Calculations on Cr at the Ga position (Cr_Ga) in ZnInGaO₄ (No. 160) (ordered model, q = +1, spin moment 2 μB, without phonon-carrier scattering, n_def = 1×10²⁰ cm⁻³) with r2SCAN + T-matrix and Boltzmann transport (remark: this method missed its lab check on dopants that give free carriers; leaves out scattering by the defect's spin or reorientation; the real, disordered material conducts heat much less well) yield an average defect scattering rate of 1.5 THz phonons from mass contrast alone of 0.035 ns⁻¹.